Mo₄Hf₂CN₅ in C2, neutral vacancy on the hafnium sublattice (V_{Hf}), supercell of 36 atoms by GGA-PBEsol => density of states within about 0.4 eV of the Fermi energy 0.328 states/eV per atom
Pt2Sn3 in P63/mmc, Sc substituting for Pt, 8.33% Sc by HSE06 => density of states within about 0.4 eV of the Fermi energy 0.296 states/eV per atom